Relaxed structures from a DFT study of an ordered alloy with Sb on 1 of 16 Ru sites in Ru (P63/mmc); neutral Ru15Sb cell of symmetry P-6m2, in tension along [0001]

They can include metastable forms, forms that only their symmetry keeps from distorting, and reference structures, such as a clean host or a free molecule. Many lattices were held, and may come from another functional.

The crystal with its guest (Ru15Sb), relaxed in r2SCAN with the lattice free:
{"group": "P-6m2", "cell": {"a": 5.45, "c": 8.628}, "sites": [["Ru", "1b", 0, 0, 0.5], ["Ru", "2i", "2/3", "1/3", 0.2522], ["Ru", "3j", 0.503, 0.0059, 0], ["Ru", "3k", 0.5036, 0.0073, 0.5], ["Ru", "6n", 0.1696, 0.3392, 0.2579], ["Sb", "1a", 0, 0, 0]]}

The crystal with its guest (Ru15Sb), relaxed in r2SCAN with its tensile strain held at 1% and its other strains free:
{"group": "P-6m2", "cell": {"a": 5.437, "c": 8.714}, "sites": [["Ru", "1b", 0, 0, 0.5], ["Ru", "2i", "2/3", "1/3", 0.2524], ["Ru", "3j", 0.5029, 0.0058, 0], ["Ru", "3k", 0.5036, 0.0071, 0.5], ["Ru", "6n", 0.1696, 0.3392, 0.2586], ["Sb", "1a", 0, 0, 0]]}

The crystal with its guest (Ru15Sb), relaxed in r2SCAN with its tensile strain held at 2.5% and its other strains free:
{"group": "P-6m2", "cell": {"a": 5.418, "c": 8.844}, "sites": [["Ru", "1f", "2/3", "1/3", 0.5], ["Ru", "2h", "1/3", "2/3", 0.2528], ["Ru", "3j", 0.1694, 0.3388, 0], ["Ru", "3k", 0.1701, 0.3401, 0.5], ["Ru", "6n", 0.3274, 0.1637, 0.2597], ["Sb", "1e", "2/3", "1/3", 0]]}

The crystal with its guest (Ru15Sb), relaxed in r2SCAN with its tensile strain held at 5% and its other strains free:
{"group": "P-6m2", "cell": {"a": 5.393, "c": 9.059}, "sites": [["Ru", "1b", 0, 0, 0.5], ["Ru", "2i", "2/3", "1/3", 0.2534], ["Ru", "3j", 0.5024, 0.0048, 0], ["Ru", "3k", 0.503, 0.006, 0.5], ["Ru", "6n", 0.1696, 0.3393, 0.2619], ["Sb", "1a", 0, 0, 0]]}

The crystal with its guest (Ru15Sb), relaxed in r2SCAN with its tensile strain held at 7.5% and its other strains free:
{"group": "P-6m2", "cell": {"a": 5.37, "c": 9.275}, "sites": [["Ru", "1b", 0, 0, 0.5], ["Ru", "2i", "2/3", "1/3", 0.2538], ["Ru", "3j", 0.502, 0.0039, 0], ["Ru", "3k", 0.5026, 0.0052, 0.5], ["Ru", "6n", 0.1695, 0.339, 0.2647], ["Sb", "1a", 0, 0, 0]]}

The crystal with its guest (Ru15Sb), relaxed in r2SCAN with its tensile strain held at 10% and its other strains free:
{"group": "P-6m2", "cell": {"a": 5.349, "c": 9.491}, "sites": [["Ru", "1b", 0, 0, 0.5], ["Ru", "2i", "2/3", "1/3", 0.2517], ["Ru", "3j", 0.5016, 0.0032, 0], ["Ru", "3k", 0.503, 0.0059, 0.5], ["Ru", "6n", 0.1694, 0.3388, 0.2697], ["Sb", "1a", 0, 0, 0]]}

The crystal with its guest (Ru15Sb), relaxed in r2SCAN with its tensile strain held at 12.5% and its other strains free:
{"group": "P-6m2", "cell": {"a": 5.323, "c": 9.707}, "sites": [["Ru", "1f", "2/3", "1/3", 0.5], ["Ru", "2h", "1/3", "2/3", 0.2345], ["Ru", "3j", 0.1674, 0.3347, 0], ["Ru", "3k", 0.1708, 0.3417, 0.5], ["Ru", "6n", 0.3298, 0.1649, 0.2754], ["Sb", "1e", "2/3", "1/3", 0]]}

The crystal with its guest (Ru15Sb), relaxed in r2SCAN with its tensile strain held at 8.75% and its other strains free:
{"group": "P-6m2", "cell": {"a": 5.359, "c": 9.383}, "sites": [["Ru", "1b", 0, 0, 0.5], ["Ru", "2i", "2/3", "1/3", 0.2527], ["Ru", "3j", 0.5018, 0.0036, 0], ["Ru", "3k", 0.5028, 0.0056, 0.5], ["Ru", "6n", 0.1694, 0.3389, 0.2671], ["Sb", "1a", 0, 0, 0]]}

The crystal with its guest (Ru15Sb), relaxed in r2SCAN with its tensile strain held at 10.92% and its other strains free:
{"group": "P-6m2", "cell": {"a": 5.339, "c": 9.57}, "sites": [["Ru", "1b", 0, 0, 0.5], ["Ru", "2i", "2/3", "1/3", 0.2443], ["Ru", "3j", 0.5013, 0.0025, 0], ["Ru", "3k", 0.5033, 0.0066, 0.5], ["Ru", "6n", 0.1692, 0.3384, 0.2716], ["Sb", "1a", 0, 0, 0]]}

The crystal with its guest (Ru15Sb), relaxed in PBEsol with the lattice free:
{"group": "P-6m2", "cell": {"a": 5.425, "c": 8.598}, "sites": [["Ru", "1b", 0, 0, 0.5], ["Ru", "2i", "2/3", "1/3", 0.252], ["Ru", "3j", 0.5027, 0.0055, 0], ["Ru", "3k", 0.5034, 0.0069, 0.5], ["Ru", "6n", 0.1696, 0.3391, 0.2578], ["Sb", "1a", 0, 0, 0]]}

The crystal with its guest (Ru15Sb), relaxed in PBEsol with its tensile strain held at 1% and its other strains free:
{"group": "P-6m2", "cell": {"a": 5.411, "c": 8.684}, "sites": [["Ru", "1b", 0, 0, 0.5], ["Ru", "2i", "2/3", "1/3", 0.2522], ["Ru", "3j", 0.5027, 0.0053, 0], ["Ru", "3k", 0.5034, 0.0068, 0.5], ["Ru", "6n", 0.1696, 0.3392, 0.2584], ["Sb", "1a", 0, 0, 0]]}

The crystal with its guest (Ru15Sb), relaxed in PBEsol with its tensile strain held at 2.5% and its other strains free:
{"group": "P-6m2", "cell": {"a": 5.393, "c": 8.813}, "sites": [["Ru", "1b", 0, 0, 0.5], ["Ru", "2i", "2/3", "1/3", 0.2525], ["Ru", "3j", 0.5025, 0.005, 0], ["Ru", "3k", 0.5032, 0.0064, 0.5], ["Ru", "6n", 0.1696, 0.3391, 0.2595], ["Sb", "1a", 0, 0, 0]]}

The crystal with its guest (Ru15Sb), relaxed in PBEsol with its tensile strain held at 5% and its other strains free:
{"group": "P-6m2", "cell": {"a": 5.368, "c": 9.028}, "sites": [["Ru", "1b", 0, 0, 0.5], ["Ru", "2i", "2/3", "1/3", 0.253], ["Ru", "3j", 0.5022, 0.0044, 0], ["Ru", "3k", 0.5028, 0.0055, 0.5], ["Ru", "6n", 0.1695, 0.339, 0.2616], ["Sb", "1a", 0, 0, 0]]}

The crystal with its guest (Ru15Sb), relaxed in PBEsol with its tensile strain held at 7.5% and its other strains free:
{"group": "P-6m2", "cell": {"a": 5.346, "c": 9.243}, "sites": [["Ru", "1b", 0, 0, 0.5], ["Ru", "2i", "2/3", "1/3", 0.2533], ["Ru", "3j", 0.5018, 0.0035, 0], ["Ru", "3k", 0.5023, 0.0047, 0.5], ["Ru", "6n", 0.1694, 0.3387, 0.2642], ["Sb", "1a", 0, 0, 0]]}

The crystal with its guest (Ru15Sb), relaxed in PBEsol with its tensile strain held at 10% and its other strains free:
{"group": "P-6m2", "cell": {"a": 5.324, "c": 9.458}, "sites": [["Ru", "1b", 0, 0, 0.5], ["Ru", "2i", "2/3", "1/3", 0.2514], ["Ru", "3j", 0.5015, 0.003, 0], ["Ru", "3k", 0.5026, 0.0053, 0.5], ["Ru", "6n", 0.1693, 0.3386, 0.2687], ["Sb", "1a", 0, 0, 0]]}

The crystal with its guest (Ru15Sb), relaxed in PBEsol with its tensile strain held at 12.5% and its other strains free:
{"group": "P-6m2", "cell": {"a": 5.3, "c": 9.673}, "sites": [["Ru", "1b", 0, 0, 0.5], ["Ru", "2i", "2/3", "1/3", 0.2382], ["Ru", "3j", 0.5008, 0.0017, 0], ["Ru", "3k", 0.5032, 0.0065, 0.5], ["Ru", "6n", 0.1688, 0.3376, 0.2738], ["Sb", "1a", 0, 0, 0]]}

The crystal with its guest (Ru15Sb), relaxed in PBEsol with its tensile strain held at 15% and its other strains free:
{"group": "P-6m2", "cell": {"a": 5.275, "c": 9.888}, "sites": [["Ru", "1b", 0, 0, 0.5], ["Ru", "2i", "2/3", "1/3", 0.2282], ["Ru", "3j", 0.5003, 0.0006, 0], ["Ru", "3k", 0.5043, 0.0086, 0.5], ["Ru", "6n", 0.168, 0.336, 0.279], ["Sb", "1a", 0, 0, 0]]}

The crystal with its guest (Ru15Sb), relaxed in PBEsol with its tensile strain held at 11.25% and its other strains free:
{"group": "P-6m2", "cell": {"a": 5.313, "c": 9.565}, "sites": [["Ru", "1b", 0, 0, 0.5], ["Ru", "2i", "2/3", "1/3", 0.2455], ["Ru", "3j", 0.5012, 0.0023, 0], ["Ru", "3k", 0.5028, 0.0056, 0.5], ["Ru", "6n", 0.1692, 0.3384, 0.271], ["Sb", "1a", 0, 0, 0]]}

The crystal with its guest (Ru15Sb), relaxed in RPBE with the lattice free:
{"group": "P-6m2", "cell": {"a": 5.513, "c": 8.732}, "sites": [["Ru", "1b", 0, 0, 0.5], ["Ru", "2i", "2/3", "1/3", 0.2522], ["Ru", "3j", 0.5029, 0.0059, 0], ["Ru", "3k", 0.5036, 0.0072, 0.5], ["Ru", "6n", 0.1697, 0.3393, 0.258], ["Sb", "1a", 0, 0, 0]]}

The crystal with its guest (Ru15Sb), relaxed in RPBE with its tensile strain held at 1% and its other strains free:
{"group": "P-6m2", "cell": {"a": 5.5, "c": 8.819}, "sites": [["Ru", "1b", 0, 0, 0.5], ["Ru", "2i", "2/3", "1/3", 0.2523], ["Ru", "3j", 0.5029, 0.0057, 0], ["Ru", "3k", 0.5035, 0.007, 0.5], ["Ru", "6n", 0.1697, 0.3394, 0.2587], ["Sb", "1a", 0, 0, 0]]}

The crystal with its guest (Ru15Sb), relaxed in RPBE with its tensile strain held at 2.5% and its other strains free:
{"group": "P-6m2", "cell": {"a": 5.482, "c": 8.95}, "sites": [["Ru", "1b", 0, 0, 0.5], ["Ru", "2i", "2/3", "1/3", 0.2527], ["Ru", "3j", 0.5027, 0.0054, 0], ["Ru", "3k", 0.5033, 0.0067, 0.5], ["Ru", "6n", 0.1697, 0.3394, 0.2599], ["Sb", "1a", 0, 0, 0]]}

The crystal with its guest (Ru15Sb), relaxed in RPBE with its tensile strain held at 5% and its other strains free:
{"group": "P-6m2", "cell": {"a": 5.456, "c": 9.169}, "sites": [["Ru", "1b", 0, 0, 0.5], ["Ru", "2i", "2/3", "1/3", 0.2533], ["Ru", "3j", 0.5024, 0.0047, 0], ["Ru", "3k", 0.503, 0.0059, 0.5], ["Ru", "6n", 0.1697, 0.3393, 0.262], ["Sb", "1a", 0, 0, 0]]}

The crystal with its guest (Ru15Sb), relaxed in RPBE with its tensile strain held at 7.5% and its other strains free:
{"group": "P-6m2", "cell": {"a": 5.434, "c": 9.387}, "sites": [["Ru", "1b", 0, 0, 0.5], ["Ru", "2i", "2/3", "1/3", 0.2537], ["Ru", "3j", 0.5019, 0.0039, 0], ["Ru", "3k", 0.5026, 0.0052, 0.5], ["Ru", "6n", 0.1695, 0.339, 0.2652], ["Sb", "1a", 0, 0, 0]]}

The crystal with its guest (Ru15Sb), relaxed in RPBE with its tensile strain held at 10% and its other strains free:
{"group": "P-6m2", "cell": {"a": 5.415, "c": 9.605}, "sites": [["Ru", "1b", 0, 0, 0.5], ["Ru", "2i", "2/3", "1/3", 0.2526], ["Ru", "3j", 0.5016, 0.0032, 0], ["Ru", "3k", 0.503, 0.006, 0.5], ["Ru", "6n", 0.1693, 0.3386, 0.2697], ["Sb", "1a", 0, 0, 0]]}

The crystal with its guest (Ru15Sb), relaxed in RPBE with its tensile strain held at 12.5% and its other strains free:
{"group": "P-6m2", "cell": {"a": 5.388, "c": 9.824}, "sites": [["Ru", "1b", 0, 0, 0.5], ["Ru", "2i", "2/3", "1/3", 0.2362], ["Ru", "3j", 0.5008, 0.0017, 0], ["Ru", "3k", 0.5038, 0.0076, 0.5], ["Ru", "6n", 0.1688, 0.3377, 0.2753], ["Sb", "1a", 0, 0, 0]]}

The crystal with its guest (Ru15Sb), relaxed in RPBE with its tensile strain held at 15% and its other strains free:
{"group": "P-6m2", "cell": {"a": 5.364, "c": 10.042}, "sites": [["Ru", "1b", 0, 0, 0.5], ["Ru", "2i", "2/3", "1/3", 0.2276], ["Ru", "3j", 0.5003, 0.0006, 0], ["Ru", "3k", 0.5049, 0.0099, 0.5], ["Ru", "6n", 0.1679, 0.3357, 0.2806], ["Sb", "1a", 0, 0, 0]]}

The crystal with its guest (Ru15Sb), relaxed in RPBE with its tensile strain held at 8.75% and its other strains free:
{"group": "P-6m2", "cell": {"a": 5.424, "c": 9.496}, "sites": [["Ru", "1b", 0, 0, 0.5], ["Ru", "2i", "2/3", "1/3", 0.2529], ["Ru", "3j", 0.5018, 0.0036, 0], ["Ru", "3k", 0.5029, 0.0057, 0.5], ["Ru", "6n", 0.1694, 0.3388, 0.2675], ["Sb", "1a", 0, 0, 0]]}

The crystal with its guest (Ru15Sb), relaxed in RPBE with its tensile strain held at 11.11% and its other strains free:
{"group": "P-6m2", "cell": {"a": 5.403, "c": 9.702}, "sites": [["Ru", "1b", 0, 0, 0.5], ["Ru", "2i", "2/3", "1/3", 0.2451], ["Ru", "3j", 0.5012, 0.0024, 0], ["Ru", "3k", 0.5032, 0.0064, 0.5], ["Ru", "6n", 0.1692, 0.3383, 0.2721], ["Sb", "1a", 0, 0, 0]]}
